GaNbO4 [I41md], (110) surface, 7.0 Å film; DFT-PBEsol; ionization potential: 7.86 eV
YZr2Ga9 [P4/mmm], tantalum on the zirconium site, 1 out of 4; HSEsol; DOS within ~0.4 eV of EF: 0.338 states/eV per atom
MnV4PtC2 [Immm]; DFT-r2SCAN; mean interatomic distance between manganese and its 2 nearest neighbouring atoms: 2.101 Å
CsAg3F6 [P1], mercury on the silver site (site 1 of 3), 1 out of 9; vdW-DF-cx (remark: doubtful); net magnetic moment of the simulation cell (spin only): 0.000 μ_B; max. atomic spin moment ms: 0.000 μ_B